Calculations on CsMnFeCl6 (P312) with HSE06 (remark: not the ground state) yield a largest single-site spin moment (m_max) of 4.613 μ_B.

Calculations on Cu2Ag2O3 (I4_1/amd, no. 141) with PBEsol+U (remark: doubtful) yield a largest single-site spin moment (m_max) of 0.643 μ_B.

With LDA, we obtain for W3VTe8 (P-6m2) a largest single-site spin moment (m_max) of 0.708 μ_B.

With PBEsol, we obtain for AgFeO2 (P63/mmc) (spins parallel) a largest single-site spin moment (m_max) of 1.041 μ_B, a density of states within about 0.4 eV of the Fermi energy of 0.671 states/eV per atom and a spin polarization ratio near the Fermi energy of -82.59 %.

Calculations on Pb2VTiS8 (P-3m1, no. 164) with HSE06+D3(BJ) yield a largest single-site spin moment (m_max) of 1.175 μ_B.

Calculations on ZnRuLaSr3O8 (Amm2, no. 38) ((100) plane strained biaxially by +0.8%) with HSE06 yield a largest single-site spin moment (m_max) of 2.116 μ_B.

With HSE06, we obtain for ordered CrSeCl0.5I0.5 (Pmm2, no. 25) ((001) plane strained biaxially by +3%) a largest single-site spin moment (m_max) of 3.180 μ_B.

Calculations on RhKF6 (R-3, no. 148) ((10-10) plane strained biaxially by -1%) with r2SCAN yield a largest single-site spin moment (m_max) of 1.258 μ_B, an energy relative to the unstrained structure of 0.624 meV atom⁻¹ and a mean in-plane normal stress in the tension-positive convention of -0.435 GPa.

Calculations on VCsAs2O7 (C2, no. 5) ((010) plane strained biaxially by +4.5%) with LAK yield a largest single-site spin moment (m_max) of 1.862 μ_B.

With LDA, we obtain for Pd7CoSi2 (I4/mmm, no. 139) a largest single-site spin moment (m_max) of 2.054 μ_B.

With HSEsol, we obtain for Fe2TeS6 (P4_2/mnm, no. 136) (at 15 gigapascals) a largest single-site spin moment (m_max) of 1.235 μ_B.

With HSE06, we obtain for U2KTe6 (Immm, no. 71) a largest single-site spin moment (m_max) of 2.024 μ_B.